DFT results

| formula | space group | case | functional | remark | net spin on the atom (in its Voronoi cell) [electrons] |
|---|---|---|---|---|---|
| diamond cubic Si | Fd-3m | Zn on Si's site next to interstitial F, charge +1, spin 1, about Cs symmetry, nucleus: Si with 4 Si at 2.34 to 2.36 Å, 3.68 Å from the atom with the most spin | r2SCAN on HSE06 geometries | the ground state is unsure; not fully relaxed; sensitive to the k-mesh | 0.039 |